First-principles data

Within PBEsol, LuCuCd in P6$_3$/mmc, #194 is found to have a mean density of states in a window of roughly ±0.2 eV centred on E$_F$ of 0.600 states/eV per atom, a G$_{VRH}$ of 27.28 GPa, an isotropic Young's modulus in the Voigt–Reuss–Hill (VRH) scheme of 73.40 GPa, an isotropic Poisson ratio (VRH) of 0.345, an aggregate compressional wave velocity V$_P$ of 3.368 km s⁻¹ and a polycrystalline transverse sound velocity of 1.637 km s⁻¹.
LiCuZn$_2$ in P6$_3$/mmc, #194 was studied in PBEsol, where its mean density of states in a window of roughly ±0.2 eV centred on E$_F$ equals 0.394 states/eV per atom.
RhCu2Al in I4/mmm was studied in LDA, where its mean density of states in a window of roughly ±0.2 eV centred on E$_F$ equals 0.468 states/eV per atom and its average electron speed at the Fermi level equals 5.845 10⁵ m/s.
Within HSE06, V$_2$Ta in P-3m1, #164 is found to have a mean density of states in a window of roughly ±0.2 eV centred on E$_F$ of 1.232 states/eV per atom and an average electron speed at the Fermi level of 3.294 10⁵ m/s.
Within r²SCAN, V$_4$Au in I4/m, #87 is found to have a mean density of states in a window of roughly ±0.2 eV centred on E$_F$ of 1.017 states/eV per atom.
Within LDA, VGeSi in I4mm is found to have a mean density of states in a window of roughly ±0.2 eV centred on E$_F$ of 0.411 states/eV per atom, an average electron speed at the Fermi level of 4.910 10⁵ m/s, a G$_{VRH}$ of 130.7 GPa, an isotropic Young's modulus in the Voigt–Reuss–Hill (VRH) scheme of 313.2 GPa, a stiffness matrix element C11 of 261.1 GPa and a stiffness matrix element C12 of 153.6 GPa.
Zr3WIn2C2 in P3m1 was studied in TM, where its mean density of states in a window of roughly ±0.2 eV centred on E$_F$ equals 0.323 states/eV per atom.
Within optB86b-vdW, PdCu$_4$Sb in F-43m, #216 is found to have a mean density of states in a window of roughly ±0.2 eV centred on E$_F$ of 0.405 states/eV per atom.
Within HSE06, TiNb2Pt in P42/mmc is found to have a mean density of states in a window of roughly ±0.2 eV centred on E$_F$ of 0.456 states/eV per atom.
Within rev-vdW-DF2, Ru$_5$Ni in P-6m2, #187 is found to have a mean density of states in a window of roughly ±0.2 eV centred on E$_F$ of 0.988 states/eV per atom.
Ba$_2$RuBO$_6$ in Fm-3m, #225 was studied in LDA (remark: not the ground state), where its mean density of states in a window of roughly ±0.2 eV centred on E$_F$ equals 0.680 states/eV per atom, its spin polarization ratio near the Fermi energy equals 0.77 % and its maximum spin magnetic moment on a single atom equals 0.331 Bohr magnetons.
YZn6Sb in P4/mmm was studied in HISS, where its mean density of states in a window of roughly ±0.2 eV centred on E$_F$ equals 0.358 states/eV per atom.
VMo$_2$CrO$_6$ in R3, #146 (at 8 GPa) was studied in HSE06, where its mean density of states in a window of roughly ±0.2 eV centred on E$_F$ equals 0.265 states/eV per atom.
Within PBEsol, VAgAl$_2$ in P4/mmm, #123 is found to have a mean density of states in a window of roughly ±0.2 eV centred on E$_F$ of 0.402 states/eV per atom, a G$_{VRH}$ of 57.42 GPa, an isotropic Young's modulus in the Voigt–Reuss–Hill (VRH) scheme of 150.1 GPa, a stiffness matrix element C11 of 272.0 GPa, a stiffness matrix element C12 of 35.75 GPa and a stiffness matrix element C13 of 96.46 GPa.
Within rev-vdW-DF2, TaVWRu in P4mm, #99 (-4.5% axial strain in the [110] direction) is found to have a mean density of states in a window of roughly ±0.2 eV centred on E$_F$ of 0.508 states/eV per atom, an average electron speed at the Fermi level of 3.358 10⁵ m/s, an E$_{strained}$ − E$_{unstrained}$ of 26.57 meV per atom and a tension-positive uniaxial stress of -12.21 GPa.
La$_2$Rh$_4$NiPdB$_2$ in I4/mmm, #139 (+3% strain along [001], no Poisson relaxation) was studied in r²SCAN, where its mean density of states in a window of roughly ±0.2 eV centred on E$_F$ equals 0.211 states/eV per atom, its E$_{strained}$ − E$_{unstrained}$ equals 10.76 meV per atom and its tension-positive uniaxial stress equals 7.200 GPa.
trimanganese silicide (Mn$_3$Si) in P6$_3$/mmc, #194 was studied in vdW-DF2 (remark: not the ground state), where its mean density of states in a window of roughly ±0.2 eV centred on E$_F$ equals 1.276 states/eV per atom, its spin polarization ratio near the Fermi energy equals 40.21 % and its maximum spin magnetic moment on a single atom equals 1.487 Bohr magnetons. When Mn3Si (D0_3, Fm-3m) is measured, the ordered moment is 0.19 μB (for Mn, 4.2 K, B/D sites).
Pt$_7$Ni$_2$ in P-31m, #162 was studied in optB86b-vdW, where its mean density of states in a window of roughly ±0.2 eV centred on E$_F$ equals 1.639 states/eV per atom, its spin polarization ratio near the Fermi energy equals -40.26 % and its maximum spin magnetic moment on a single atom equals 0.856 Bohr magnetons.
Li$_6$Ag$_2$B in Fm-3m, #225 (using the Pd$_6$Ag$_2$B cell parameters) was studied in optB86b-vdW, where its mean density of states in a window of roughly ±0.2 eV centred on E$_F$ equals 0.404 states/eV per atom.
IrNiPb$_4$ in P4/mmm, #123 was studied in HISS, where its mean density of states in a window of roughly ±0.2 eV centred on E$_F$ equals 0.359 states/eV per atom.
MgNiSi in P4/nmm, #129 was studied in M06-SX, where its mean density of states in a window of roughly ±0.2 eV centred on E$_F$ equals 0.324 states/eV per atom.
Ag$_5$Si in P-62m, #189 was studied in SOGGA11, where its mean density of states in a window of roughly ±0.2 eV centred on E$_F$ equals 0.383 states/eV per atom.
Within WC, Ti$_3$AlC in Pm-3m, #221 ((001) in-plane biaxial strain of +1.2%) is found to have a mean density of states in a window of roughly ±0.2 eV centred on E$_F$ of 0.628 states/eV per atom and a mean in-plane stress (negative in compression) of 4.190 GPa.
NbW$_2$Mo$_2$C$_5$ in P3m1, #156 was studied in PBEsol, where its mean density of states in a window of roughly ±0.2 eV centred on E$_F$ equals 0.286 states/eV per atom, its G$_{VRH}$ equals 233.8 GPa, its isotropic Young's modulus in the Voigt–Reuss–Hill (VRH) scheme equals 578.1 GPa, its stiffness matrix element C11 equals 627.5 GPa, its stiffness matrix element C12 equals 237.0 GPa and its stiffness matrix element C13 equals 173.4 GPa.
LaCr$_2$Si$_2$C in P4/mmm, #123 (-0.5% axial strain in the [001] direction) was studied in r2SCAN+rVV10, where its mean density of states in a window of roughly ±0.2 eV centred on E$_F$ equals 0.556 states/eV per atom, its E$_{strained}$ − E$_{unstrained}$ equals 0.297 meV per atom and its tension-positive uniaxial stress equals -1.354 GPa.
Within PBEsol, rutile-type iridium dioxide (+1% axial strain in the [100] direction) is found to have a mean density of states in a window of roughly ±0.2 eV centred on E$_F$ of 0.476 states/eV per atom, an orientationally averaged unscreened plasma frequency of 3.938 eV, a mean ρ$_0$ × λ over crystal directions of 11.87 10⁻¹⁶ Ω m², an E$_{strained}$ − E$_{unstrained}$ of 0.327 meV per atom and a tension-positive uniaxial stress of 1.004 GPa.
Within HSE06, ε-tantalum mononitride in P-62m, #189 (+1.6% biaxial (0001) strain at constant perpendicular cell length) is found to have a mean density of states in a window of roughly ±0.2 eV centred on E$_F$ of 0.070 states/eV per atom, an E$_{strained}$ − E$_{unstrained}$ of 14.24 meV per atom and a mean in-plane stress (negative in compression) of 12.26 GPa.
Within vdW-DF3-opt2, Si$_3$C in Imm2, #44 ((001) in-plane biaxial strain of -3%) is found to have a mean density of states in a window of roughly ±0.2 eV centred on E$_F$ of 0.206 states/eV per atom, an E$_{strained}$ − E$_{unstrained}$ of 17.86 meV per atom and a mean in-plane stress (negative in compression) of -6.132 GPa.
Sr$_2$NiCuSb$_2$ in P-6m2, #187 ((0001) in-plane biaxial strain of -2.4%) was studied in PBEsol, where its mean density of states in a window of roughly ±0.2 eV centred on E$_F$ equals 0.401 states/eV per atom, its E$_{strained}$ − E$_{unstrained}$ equals 15.35 meV per atom and its mean in-plane stress (negative in compression) equals -4.382 GPa.
ordered Hf$_{1.5}$Ti$_{0.5}$Rh in P4mm, #99 was studied in HSE06, where its mean density of states in a window of roughly ±0.2 eV centred on E$_F$ equals 0.405 states/eV per atom.
YHfInAl in P4mm, #99 was studied in LDA, where its mean density of states in a window of roughly ±0.2 eV centred on E$_F$ equals 0.870 states/eV per atom.
Ba2AuIn3 in Cm (+1.5% biaxial strain in the (001) plane) was studied in optB86b-vdW, where its mean density of states in a window of roughly ±0.2 eV centred on E$_F$ equals 0.690 states/eV per atom.